Simulation summary

Calculations on the band of the bend of OH bonded to Ta (mixed with the antisymmetric Ta-O stretch of OH bonded to Ta; the 3rd highest in wavenumber of 3 such; one mode per cell) at the reacting site before the step Ta-O-H* + HfCl4 → Ta-O-HfCl3* + HCl (earlier: TaCl5 binds at O-H and loses Cl as HCl, then H2O replaces the grafted group's Cl with OH, releasing HCl (four times)) on (101) surface of α-cristobalite SiO2 with 4.9 Q³ silanols/nm² (1.6 nm² cell) with DFT (PBEsol) (remark: not checked against measurements; rough, from few k-points) yield an in-plane IR intensity per cell (x + y) of 79 km/mol.